## non-crystalline SiO2 with 4.1 surface OH groups per square nanometer, (cyclopentadienyl)tris(dimethylamido)hafnium adsorbed on a full inhibitor layer of bis(dimethylamino)dimethylsilane (bound by SiMe2(NMe2)2 + H* → SiC4H12N* + C2H7N; 2.1 per nm²), less one molecule per cell,, 1.45 nm² cell, gas at 10 Pa
transition-state theory on ωB97M-V//r2SCAN+rVV10 results
remark: not checked against measurements; one patch of a glass that a learned potential made; the reference layer relaxed to a lower form; the slab has a lower form; with estimated vibrations
log10 of the equilibrium fractional coverage by the intact molecule, ignoring reactions (250 °C): -6.7

## free pair of neutral sodium and calcium atoms, lowest electronic state found
scalar-relativistic r2SCAN results
highest occupied orbital energy (1.5 Å apart): -2.42 eV
highest occupied orbital energy (1.6 Å apart): -2.50 eV
highest occupied orbital energy (1.8 Å apart): -2.63 eV
highest occupied orbital energy (2 Å apart): -2.63 eV
highest occupied orbital energy (2.2 Å apart): -2.55 eV
highest occupied orbital energy (2.4 Å apart): -2.42 eV

## gaseous HfCl2(OiPr), name: dichloro(isopropoxo)hafnium
binary-encounter-Bethe (BEB) theory on Hartree-Fock orbitals with an ωB97M-V threshold results
remark: not checked against measurements; Hartree-Fock's electronic state may differ from DFT's
total electron-impact ionization cross section at 8 eV: 0.121 Å²
total electron-impact ionization cross section at 10 eV: 0.451 Å²
total electron-impact ionization cross section at 12 eV: 0.732 Å²
total electron-impact ionization cross section at 15 eV: 2.43 Å²
total electron-impact ionization cross section at 20 eV: 6.79 Å²
total electron-impact ionization cross section at 30 eV: 12.9 Å²

## clean Rh(111), C atom (in C5O5W; bonded to O and W, and to 3 Rh of the surface) of the adsorbed product of the step W(CO)5* → W(CO)4* + CO* (earlier: W(CO)6 dissociates at its bond to CO), coverage 1.01 per nm²
r2SCAN on r2SCAN+rVV10 geometries results
remark: the product may have lower forms
Bader charge of C (ground state): 0.62 e
Bader charge of C (with the core hole, counting its charge): -0.11 e
adsorbate's gain of Bader electrons with the core hole (which overstates the charge transfer): 1.22

## monoclinic Ga2O3, copper interstitial, charge +1, no free-carrier scattering, averaged over directions
HSE06 (partly with r2SCAN force constants) + T-matrix and Boltzmann transport results
remark: the same calculation in r2SCAN missed its lab check on dopants that give free carriers; the defect's scattering is probably a little low
lattice thermal conductivity at 300 K (1e17 defects/cm³): 16.2 W/(m K)
lattice thermal conductivity at 300 K (1e18 defects/cm³): 16.2 W/(m K)
lattice thermal conductivity at 300 K (1e19 defects/cm³): 15.9 W/(m K)
lattice thermal conductivity at 300 K (1e20 defects/cm³): 13.8 W/(m K)
lattice thermal conductivity at 300 K (1e21 defects/cm³): 8.17 W/(m K)

## H–Si(110) (every top-layer Si singly H-terminated), reaction Si-H* + PH3 → Si-PH2* + H2, 1.25 nm² cell, gas at 10 Pa
transition-state theory on r2SCAN+rVV10 results
remark: this method missed its lab check on sticking probabilities; with estimated vibrations
log10 of the net rate per site in s⁻¹, ignoring competing reactions (150 °C): -21.7
log10 of the net rate per site in s⁻¹, ignoring competing reactions (250 °C): -17.2
log10 of the net rate per site in s⁻¹, ignoring competing reactions (350 °C): -14.1
log10 of the net rate per site in s⁻¹, ignoring competing reactions (450 °C): -11.9

## bare W(110), reaction RuCpEt(CO)2 → Ru(C5H5)Et(CO)* + CO* (RuCpEt(CO)2 = dicarbonyl(cyclopentadienyl)(ethyl)ruthenium), 1.13 nm² cell, gas at 10 Pa
transition-state theory on rev-vdW-DF2//r2SCAN+rVV10 results
remark: this method missed its lab check on sticking probabilities; a higher saddle may lie on the way; an unconfirmed saddle; with estimated vibrations
log10 of the rate constant of the reaction from the adsorbed state in s⁻¹ (250 °C): 12.3

## zinc-blende InP (F-43m), Ga on P's site, charge -2, atom: In with 1 Ga at 2.50 Å and 3 P at 2.60 Å, 2.5 Å from the defect
DFT (r2SCAN) results
Bader charge of In (ground state): 0.56 e
change in the Bader charge of In (from the perfect crystal): -0.28 e